DFT results

formula	space group	case	functional	result
IrCuGaAl	Cmme, orthorhombic	-	DFT-r2SCAN	wavelength (dip in reflectance) 480 nm; reflectance (dip in reflectance) 48 %
KPuSn$_2$F$_8$	P$\bar{1}$, triclinic	tin-119 Mössbauer spectra	DFT-r2SCAN	isomer shift against CaSnO3 or SnO2 (Sn) 3.78 mm/s; quadrupole splitting (Sn) 1.83 mm/s; field gradient Vzz (Sn) -22.0 ×10²¹ V/m²; field gradient's asymmetry (Sn) 0.21
LaRu$_2$Ge$_2$	I4/mmm, tetragonal	-	DFT-r2SCAN	states at the Fermi level 0.38 per eV per atom
Ti$_2$IrPd	P4/mmm, tetragonal	-	DFT-r2SCAN	mean Bader charge (Ti) 1.41 e; mean Bader charge (Ir) -1.68 e; mean Bader charge (Pd) -1.15 e
CsLa(SeO$_4$)$_2$	P$\bar{3}$, trigonal	-	r2SCAN shifted to the HSE06 gap	refractive index at 589 nm (across c) 1.62; refractive index at 589 nm (along c) 1.65
RbSnIO6	P6322	-	DFT-r2SCAN	elastic constant (C11) 156 GPa; elastic constant (C12) 84.5 GPa; elastic constant (C13) 18.3 GPa; elastic constant (C33) 45.7 GPa; elastic constant (C44) 13.8 GPa
Zr6ON2	Pnnm	-	DFT-r2SCAN	field gradient Vzz (O) -0.62 ×10²¹ V/m²; field gradient's asymmetry (O) 0.40; quadrupole coupling size (O) 0.386 MHz; highest NQR line (O) 0.112 MHz; field gradient Vzz (N) 0.65 ×10²¹ V/m²; field gradient's asymmetry (N) 0.30
CrFeCo14	P4/mmm	-	DFT-r2SCAN	nearest neighbours (Co–Co) 2.48 Å; nearest neighbours (Cr–Co) 2.50 Å; nearest neighbours (Fe–Co) 2.50 Å
K$_3$PdF$_6$	P2$_1$/c, monoclinic	-	DFT-r2SCAN	elastic constant (C44) 13.0 GPa; elastic constant (C55) 9.2 GPa; elastic constant (C66) 14.2 GPa; elastic constant (C15) -1.9 GPa; elastic constant (C25) -3.2 GPa; elastic constant (C35) 4.7 GPa
CsNa$_2$VSe$_4$	I$\bar{4}$2m, tetragonal	-	r2SCAN+rVV10	field gradient Vzz (Cs) -2.54 ×10²¹ V/m²; field gradient's asymmetry (Cs) 0.00; quadrupole coupling size (Cs) 0.211 MHz; highest NQR line (Cs) 0.045 MHz; field gradient Vzz (Na) 1.24 ×10²¹ V/m²; field gradient's asymmetry (Na) 0.00
2H-chromium disulfide	-	-	DFT-HSE06	computed band gap 1.0 eV
C$_{10}$H$_{12}$I$_4$N$_2$Pb	P2$_1$/c, monoclinic	-	r2SCAN+rVV10	mean electron effective mass 0.50 electron masses